{"compound": "clean (0001)-oriented α-Al2O3 surface", "system": "C atom (bonded to 3 H and C; one of 8 alike) of intact adsorbed Ti(OiPr)4, surface coverage 0.73 nm⁻²", "method": "HSE06 ΔSCF on r²SCAN+rVV10 geometries", "remark": "its lab check passed, but had no case like this", "C 1s BE (vs. E_vac of the adsorbate-free surface, one-point calibration to experiment) [eV]": 289.96}
{"compound": "hydroxylated (0001) surface of α-quartz SiO2, initially with 9.7 geminal silanol groups nm⁻², after adsorbing 0.7 HF nm⁻²", "system": "1.44 nm² surface cell", "method": "r²SCAN+rVV10", "mean Bader charge before modification of surface Si bonded to 1 F of the added atoms [e]": 3.35, "q_Si from Bader analysis, averaged over surface Si with 1 bonded added F, after modification [e]": 3.36, "mean Si–O back-bond length before modification, for back bonds that stay intact, surface Si bonded to 1 of the added F [Å]": 1.620, "mean d(Si–O) of intact back bonds, post-modification, surface Si with 1 added F [Å]": 1.607}
{"compound": "amorphous InGaZnO4 (a-InGaZnO4)", "system": "Ga atom (bonded to 5 O; to 6 O without the defect; 2.45 Å from the defect) at an O vacancy holding one H (charge -1; as H on metal; the missing O was bonded to 1 In, 2 Ga and 1 Zn; nearest metals Zn at 1.8 Å, Ga at 2.2 Å, Ga at 2.4 Å, In at 2.5 Å and Ga at 2.9 Å)", "method": "HSE06 on r²SCAN geometries", "remark": "such values missed their lab check; a learned potential made the glass; it may ionize in a larger cell; metals trap two of the electrons, and in HSE06 such forms are almost never as stable as charge +1; includes a lasting rearrangement of the glass", "⁷¹Ga C_Q [MHz]": 28.6}
{"compound": "4H-SiC", "space_group": "No. 186", "system": "N on the C site neighboring a Si monovacancy, most stable geometry for each charge state", "method": "HSE06", "remark": "not checked against measurements", "shift of the defect formation energy on -1.5% hydrostatic volume change, q = -1, Fermi level pinned at the valence band maximum [meV]": -4, "shift of the defect formation energy on +1.5% hydrostatic volume change, q = -1, Fermi level pinned at the valence band maximum [meV]": -11, "formation energy at -2% (001) biaxial strain relative to the unstrained crystal, charge state -1, Fermi level at the valence band maximum [meV]": -77, "formation energy at +2% (001) biaxial strain relative to the unstrained crystal, charge state -1, Fermi level at the valence band maximum [meV]": -241, "E_form(ε = -1%) − E_form(ε = 0), uniaxial σ ∥ [100], q = -1, EF = EV, lowest-energy orientation [meV]": -110, "E_form(ε = +1%) − E_form(ε = 0), uniaxial σ ∥ [100], q = -1, EF = EV, lowest-energy orientation [meV]": -84}
{"compound": "AlCl adsorbed on the Al/Sc-terminated Al3Sc(111) surface", "method": "detailed balance with unit sticking on optB88-vdW//rev-vdW-DF2", "remark": "the same calculation in rev-vdW-DF2 missed its lab check on binding energies", "log10(kd/s⁻¹) for desorption at 200 °C": -4.3, "log10(kd/s⁻¹) for desorption at 300 °C": -0.8, "log10(kd/s⁻¹) for desorption at 400 °C": 1.6}
{"compound": "Hf(NMe2)4 adsorbed on amorphous HfO2 with 6.7 OH per nm²", "system": "coverage 0.84 per nm², reacted: HfC8H25N4 (with H from the surface, on Hf and O)", "method": "rev-vdW-DF2//r²SCAN+rVV10", "remark": "not checked against measurements; one small patch, and a learned potential made the glass; other products may be lower", "adsorption energy of the reacted state relative to the gas-phase molecule (negative if exothermic) [eV]": -2.49}
{"compound": "IrSi", "space_group": "No. 62", "system": "interstitial N diffusion, fastest diffusion direction [010], 1 bar N2, dilute limit assumed, compound formation neglected", "method": "r²SCAN + harmonic transition-state theory", "remark": "not checked against measurements; reaching this path from the most stable site may cost more", "log10 permeability in atoms/(m·s) at 100 °C": -22.9, "log10 permeability in atoms/(m·s) at 400 °C": -4.8, "log10 permeability in atoms/(m·s) at 800 °C": 3.6}
{"compound": "bond scission of adsorbed CH3Cl that gives CH3* and Cl* on tungsten (110)", "method": "harmonic transition-state theory on RPBE//rev-vdW-DF2", "remark": "a structure isn't fully relaxed", "base-10 logarithm of the forward reaction rate constant in s⁻¹ at 200 °C": 9.1, "base-10 logarithm of the forward reaction rate constant in s⁻¹ at 300 °C": 9.9, "base-10 logarithm of the forward reaction rate constant in s⁻¹ at 400 °C": 10.4, "300 °C reverse rate constant per site at unit coverages, log10(k/s⁻¹)": -7.5, "log10 of the reactive uptake coefficient per gas-surface collision at T = 300 °C": -5.0}
{"compound": "clean Cu(110) surface after uptake of 16.7 F atoms/nm²", "system": "0.72 nm² surface cell", "method": "r²SCAN+rVV10", "remark": "a rebuilt layer, which a real surface needn't reach; from a provisional projection", "⟨ICOHP⟩ of intact Cu–Cu back bonds prior to surface modification (lifted surface Cu bearing 5 added F) [eV]": -1.03, "modified-surface mean ICOHP for the intact backbonds to Cu at a lifted surface Cu atom that binds 5 of the introduced F atoms [eV]": -0.03}
{"compound": "bare Si(100) in the p(2×2) buckled-dimer reconstruction", "system": "O atom (bonded to C; 4.3 Å above the adsorbate-free surface's top heavy atom; one of 3 alike) of intact adsorbed W(CO)6, surface coverage 0.85 nm⁻²", "method": "r²SCAN on r²SCAN+rVV10 geometries", "remark": "at best metastable, as a reacted form is lower; less sure, as electrons probably drifted into a level that the hole pulls down", "final-state Bader charge of O, including the core-hole charge [e]": -0.68, "Bader electrons gained by the adsorbate upon core-hole creation (overestimates the charge transfer)": 0.24}
{"compound": "amorphous Si3N4, surface groups: 4.3 NH2/nm² + 4.3 NH/nm²", "system": "reaction N-H* + MoO2(acac)2 → N-MoO2(acac)* + Hacac (MoO2(acac)2 = bis(acetylacetonato)dioxomolybdenum) at a full inhibitor layer of acetylacetone (enol) (bound by Hacac + NH2* → C5H7O2* + NH3; 3.4 per nm²), less one molecule per cell,, 1.16 nm² supercell", "method": "r²SCAN+rVV10", "remark": "not checked against measurements; crowded by its periodic images; its edge-sharing tetrahedra may be unusually reactive; one patch of a glass that a learned potential made; the slab has a lower form", "ΔE‡ (from the adsorbed state) [eV]": 2.20}
{"compound": "BMe3 adsorbed on Si0.5Ge0.5(100)-(2×1), with one H on each dimer atom", "system": "not dissociated, surface concentration 0.82E14 cm-2", "method": "RPBE-D3//r²SCAN+rVV10", "remark": "not checked against measurements; one random arrangement of the alloy", "adsorption energy, defined as E(adsorbate/surface) − E(surface) − E(free adsorbate) [eV]": -0.27}